formula; symmetry; theory; energy of mixing from ScAsTe and LaAsTe in the Pnma structure [meV/atom]
La3ScAs4Te4; Pm; GGA-PBEsol; 18.51